Simulation summary

Within DFT-PBE, BiBr₆Y (Fdd2) is found to have a density of 3.94 g/cm^3, a decomposition energy (negative if stable) of 2 meV per atom and a cohesive energy of 3.22 eV atom⁻¹.

Within DFT-PBE, LiNi₃Sb₃Ti₂ (I4̄m2) is found to have an atomic volume of 18 Å³ per atom.

Within DFT (r2SCAN), LiNa₅PSb (P6̄m2) is found to have a formation energy of -0.6 eV atom⁻¹.

Within r²SCAN+U, Sr2MnTcO6 (I4/m) is found to have a density of 5.82 g/cm^3, a decomposition energy (negative if stable) of 14 meV per atom and a DOS at E_F of 0.37 per eV per atom.